optB88-vdW//rev-vdW-DF2 gives the reaction RuH* + H* → Ru* + H2* on Al-terminated RuAl(100) (remark: the same calculation in rev-vdW-DF2 missed its lab check; the saddle is only one stage's, and another may be higher; DFT didn't follow the whole path; the top lies below the separated reactants or products) an activation barrier from reactants adsorbed at infinite separation of 0.12 eV.